DFT results

| Crystal | Theory | Remark | Result |
|---|---|---|---|
| interstitial H in amorphous Al-Sn-Zn oxide (Al:Sn:Zn = 1:2:4) | DD-PBE0 | a learned potential made the glass; not checked against measurements; leaves out levels buried in the valence band; some of its traps are shallow in r2SCAN, and may ionise in a larger cell | SD of the filled KS defect eigenvalue over sites, q = -1, OH plus trapped electron pair 0.53 eV |
| H at an O vacancy site in amorphous In Sn oxide with In and Sn in the atomic ratio 9:1 | DFT-r2SCAN | a learned potential made the glass; not checked against measurements; leaves out levels buried in the valence band; some of its traps are shallow in r2SCAN, and may ionise in a larger cell | SD over sites of the filled KS defect level, q = -1 0.22 eV |
| an O vacancy in amorphous Sn-Zn oxide (Sn:Zn = 1:2) | DD-PBE0 | a learned potential made the glass; leaves out levels buried in the valence band; some of its traps are shallow in r2SCAN, and may ionise in a larger cell | SD over sites of the filled KS defect level, q = 0 0.37 eV |
| H interstitial in an amorphous In-Sb mixed oxide (In:Sb = 5:1 by moles of metal) | DFT-HSE06 | a learned potential made the glass; not checked against measurements; leaves out levels buried in the valence band; some of its traps are shallow in r2SCAN, and may ionise in a larger cell | SD of the filled KS defect eigenvalue over sites, q = -1, OH plus trapped electron pair 0.44 eV |
| H at an O vacancy site in amorphous In Si oxide with In and Si in the atomic ratio 5:1 | DFT-HSE06 | a learned potential made the glass; not checked against measurements; leaves out levels buried in the valence band; some of its traps are shallow in r2SCAN, and may ionise in a larger cell | SD over sites of the filled KS defect level, q = -1 0.32 eV |